Simulation summary

At the r2SCAN+rVV10 shifted to the HSE06 gap level, MnFeTe2 in P-4m2 shows a refractive index extrapolated to infinite wavelength of 2.96, an ε_inf of 8.75, a RI at 589 nm of 3.71, a Δn (long-wavelength limit) of 0.416, a double refraction for 589 nm light of 1.325 and a direct-transition absorption onset at α = 1 × 10⁴ cm⁻¹ of 2.02 eV.
At the r2SCAN+U shifted to the HSE06 gap level, trigonal Ba₃NiRu₂O₉ (barium nickel ruthenium oxide) in P3̄m1 shows a refractive index extrapolated to infinite wavelength of 2.54, an ε_inf of 6.47, a RI at 589 nm of 2.81, a Δn (long-wavelength limit) of 0.004, a double refraction for 589 nm light of 0.005 and a direct-transition absorption onset at α = 1 × 10⁴ cm⁻¹ of 2.65 eV.
According to r2SCAN+rVV10 shifted to the HSE06 gap, C20H14SSe in P-1 has a refractive index extrapolated to infinite wavelength of 1.88, an ε_inf of 3.55, a RI at 589 nm of 1.94, a Δn (long-wavelength limit) of 0.159, a double refraction for 589 nm light of 0.169 and an Abbe's number of 23.
At the r2SCAN+rVV10 shifted to the HSE06 gap level, Sr2HgO2At2 in C2/m shows a refractive index extrapolated to infinite wavelength of 2.19, an ε_inf of 4.79, a RI at 589 nm of 2.28, a Δn (long-wavelength limit) of 0.094, a double refraction for 589 nm light of 0.110 and an Abbe's number of 17.
According to r2SCAN+rVV10 shifted to the HSE06 gap, monoclinic Tl₂NbBr₆ (thallium niobium bromide) in P2₁/c has a refractive index extrapolated to infinite wavelength of 2.34, an ε_inf of 5.47, a RI at 589 nm of 2.18, a Δn (long-wavelength limit) of 0.068, a double refraction for 589 nm light of 0.216 and a direct-transition absorption onset at α = 1 × 10⁴ cm⁻¹ of 1.36 eV.
At the r2SCAN+rVV10 shifted to the HSE06 gap level, rhombohedral Y₂SnAt₂ in R3̄m shows a refractive index extrapolated to infinite wavelength of 3.50, an ε_inf of 12.2, a RI at 589 nm of 2.38, a Δn (long-wavelength limit) of 0.783, a double refraction for 589 nm light of 1.702 and a direct-transition absorption onset at α = 1 × 10⁴ cm⁻¹ of 0.93 eV.
At the r2SCAN shifted to the HSE06 gap level, tetragonal Sr₁₂Al₁₄O₃₃ (strontium aluminum oxide) in I4̄ shows a refractive index extrapolated to infinite wavelength of 1.63, an ε_inf of 2.65, a RI at 589 nm of 1.65, a Δn (long-wavelength limit) of 0.013, a double refraction for 589 nm light of 0.014 and an Abbe's number of 38.
According to r2SCAN+rVV10 shifted to the HSE06 gap, monoclinic Sr₃OSe₂ in C2/c has a refractive index extrapolated to infinite wavelength of 2.10, an ε_inf of 4.39, a RI at 589 nm of 2.19, a Δn (long-wavelength limit) of 0.032, a double refraction for 589 nm light of 0.041 and an Abbe's number of 16.
At the r2SCAN shifted to the HSE06 gap level, monoclinic Sr₂B₂O₅ in P2₁/c shows a refractive index extrapolated to infinite wavelength of 1.64, an ε_inf of 2.68, a RI at 589 nm of 1.65, a Δn (long-wavelength limit) of 0.070, a double refraction for 589 nm light of 0.073 and an Abbe's number of 65.
According to r2SCAN+U shifted to the HSE06 gap, Cr2P5O15 in P2/c has a refractive index extrapolated to infinite wavelength of 2.23, an ε_inf of 4.97, a RI at 589 nm of 1.58, a Δn (long-wavelength limit) of 1.014, a double refraction for 589 nm light of 0.260 and a direct-transition absorption onset at α = 1 × 10⁴ cm⁻¹ of 0.66 eV.
According to r2SCAN shifted to the HSE06 gap, orthorhombic Lu₂O₂(CO₃) in Fmm2 has a refractive index extrapolated to infinite wavelength of 1.87, an ε_inf of 3.49, a RI at 589 nm of 1.89, a Δn (long-wavelength limit) of 0.095, a double refraction for 589 nm light of 0.100 and an Abbe's number of 57.
According to r2SCAN+rVV10 shifted to the HSE06 gap, monoclinic Rb₂Li₂CeS₄ (rubidium lithium cerium sulfide) in C2/m has a refractive index extrapolated to infinite wavelength of 2.15, an ε_inf of 4.60, a RI at 589 nm of 2.32, a Δn (long-wavelength limit) of 0.139, a double refraction for 589 nm light of 0.223 and a direct-transition absorption onset at α = 1 × 10⁴ cm⁻¹ of 2.60 eV.
At the r2SCAN shifted to the HSE06 gap level, orthorhombic CsCN₇ in P2₁2₁2₁ shows a refractive index extrapolated to infinite wavelength of 1.74, an ε_inf of 3.01, a RI at 589 nm of 1.77, a Δn (long-wavelength limit) of 0.193, a double refraction for 589 nm light of 0.206 and an Abbe's number of 28.
According to r2SCAN shifted to the HSE06 gap, AgReF6 in R-3 has a refractive index extrapolated to infinite wavelength of 1.76, an ε_inf of 3.10, a RI at 589 nm of 1.06, a Δn (long-wavelength limit) of 0.202, a double refraction for 589 nm light of 0.586 and a direct-transition absorption onset at α = 1 × 10⁴ cm⁻¹ of 1.78 eV.
According to r2SCAN shifted to the HSE06 gap, LiMoO2(PO4) in P21/c has a refractive index extrapolated to infinite wavelength of 1.87, an ε_inf of 3.48, a RI at 589 nm of 1.91, a Δn (long-wavelength limit) of 0.130, a double refraction for 589 nm light of 0.139 and an Abbe's number of 27.
At the r2SCAN shifted to the HSE06 gap level, cubic AgBC₄N₄ in P4̄3m shows a refractive index extrapolated to infinite wavelength of 1.59, an ε_inf of 2.52, a RI at 589 nm of 1.61, an Abbe's number of 37, a direct-transition absorption onset at α = 1 × 10⁴ cm⁻¹ of 6.09 eV and a theoretical absorption onset relative to the band gap of 0.10 eV.
According to r2SCAN shifted to the HSE06 gap, Ba3Ti4Ta4O21 in C2/c has a refractive index extrapolated to infinite wavelength of 2.16, an ε_inf of 4.65, a RI at 589 nm of 2.22, a Δn (long-wavelength limit) of 0.026, a double refraction for 589 nm light of 0.027 and an Abbe's number of 24.
According to r2SCAN shifted to the HSE06 gap, tetragonal Ag₂HgGeS₄ in I4̄2m has a refractive index extrapolated to infinite wavelength of 2.65, an ε_inf of 7.04, a RI at 589 nm of 2.83, a Δn (long-wavelength limit) of 0.013, a double refraction for 589 nm light of 0.136 and a direct-transition absorption onset at α = 1 × 10⁴ cm⁻¹ of 1.25 eV.
Experimentally, KMnF3 (Pm-3m) has an electronic permittivity of 2.07 (infrared reflection). Experimentally, KMnF3 (cubic, Pm-3m) has a refractive index of 1.4472 (at 579.1 nm, 298 K). According to r2SCAN+U shifted to the HSE06 gap, orthorhombic KMnF₃ (potassium manganese fluoride) in Pnma has a refractive index extrapolated to infinite wavelength of 1.47, an ε_inf of 2.17, a RI at 589 nm of 1.48, a Δn (long-wavelength limit) of 0.001, a double refraction for 589 nm light of 0.001 and an Abbe's number of 75.
At the r2SCAN shifted to the HSE06 gap level, Cs2Li3GaO4 in Ibam shows a refractive index extrapolated to infinite wavelength of 1.77, an ε_inf of 3.13, a RI at 589 nm of 1.80, a Δn (long-wavelength limit) of 0.014, a double refraction for 589 nm light of 0.019 and an Abbe's number of 41.
At the r2SCAN shifted to the HSE06 gap level, orthorhombic SrPbO₃ in Pnma shows a refractive index extrapolated to infinite wavelength of 2.34, an ε_inf of 5.49, a RI at 589 nm of 2.75, a Δn (long-wavelength limit) of 0.005, a double refraction for 589 nm light of 0.127 and a direct-transition absorption onset at α = 1 × 10⁴ cm⁻¹ of 1.85 eV.
At the r2SCAN+rVV10 shifted to the HSE06 gap level, monoclinic (HBr)(HI) in Cm shows a refractive index extrapolated to infinite wavelength of 1.80, an ε_inf of 3.23, a RI at 589 nm of 1.84, a Δn (long-wavelength limit) of 0.235, a double refraction for 589 nm light of 0.260 and an Abbe's number of 28.
According to r2SCAN shifted to the HSE06 gap, rhombohedral Sr₆Ir₅O₁₅ (strontium iridium oxide) in R32 has a refractive index extrapolated to infinite wavelength of 2.68, an ε_inf of 7.18, a Δn (long-wavelength limit) of 1.383, a double refraction for 589 nm light of 6.684, a direct-transition absorption onset at α = 1 × 10⁴ cm⁻¹ of 1.47 eV and a theoretical absorption onset relative to the band gap of 0.07 eV.
At the r2SCAN+rVV10 shifted to the HSE06 gap level, tetragonal In₂GaF₅ (indium gallium fluoride) in I4mm shows a refractive index extrapolated to infinite wavelength of 1.81, an ε_inf of 3.26, a RI at 589 nm of 1.89, a Δn (long-wavelength limit) of 0.064, a double refraction for 589 nm light of 0.088 and an Abbe's number of 13.